Fr₂RbLaF₆ [No. 225]
functional: HSE06 hybrid DFT
calculated direct band gap: 7.40 eV
calculated electronic band gap Eg with SOC included: 7.28 eV
calculated direct band gap with SOC: 7.28 eV

Ce₅AcN₆ [No. 12]
functional: r2SCAN meta-GGA
average Bader charge of Ce: 1.78 e
average Bader charge of Ac: 1.76 e
average Bader charge of N: -1.78 e

ScMgAu₂Al₂ [No. 164]
functional: r2SCAN meta-GGA
C11: 218 GPa
C12: 84.8 GPa
C13: 49.8 GPa
C33: 117 GPa
C44: 31.8 GPa
C14: -6.7 GPa

WCr₄Pt [No. 216]
functional: r2SCAN meta-GGA
ε1 at 633 nm: 1.4
ε2 at 633 nm: 39

K₂CuPu₃O₁₂ [No. 12]
functional: r2SCAN shifted to the HSE06 gap
calculated offset of the absorption onset above the band gap: 0.01 eV
energy at which direct absorption first reaches 10 per micrometre: 2.60 eV
direct-transition absorption coefficient α(589 nm): 0.00 per μm
ideal solar conversion efficiency of a 0.5 micron thick PV cell without phonon-assisted absorption: 16.4 %

Cs₂Rb₃OsO₆ [No. 12]
functional: r2SCAN meta-GGA
Cs 5p PDOS per atom integrated over occupied states: 5.9
occupied Cs 5p band centre relative to the VBM: -9.21 eV
Rb 4p PDOS per atom integrated over occupied states: 5.9
occupied Rb 4p band centre relative to the VBM: -12.10 eV
Os 5d PDOS per atom integrated over occupied states: 4.9
occupied Os 5d band centre relative to the VBM: -6.06 eV

C₁₀H₄Cl₈N₂Zn [No. 102]
functional: r2SCAN+rVV10
E_above_hull: 176 meV atom⁻¹
cohesive energy Ec: 4.57 eV atom⁻¹
crystallographic density Dx: 2.09 g/cc

C₁₄H₁₂N₂O [No. 2]
functional: r2SCAN+rVV10
E_above_hull: 179 meV atom⁻¹
cohesive energy Ec: 5.20 eV atom⁻¹
crystallographic density Dx: 1.34 g/cc